DFT results

Compound, Case, Theory, Remark, +1/0 CTL relative to the Si0.75Ge0.25 VBM [eV]
H_i near the SiO2/Si-strained Si0.75Ge0.25(110) interface, "in Si0.75Ge0.25, 0.2 Å from interface 1, bonds to 1 Si in charge state +1, to 1 Si in charge state -1", r²SCAN, one site in one model; one charge is only metastable; its rebonding leaves an atom further out short of a bond; the same calculation in HSE06 missed its lab check, 0.74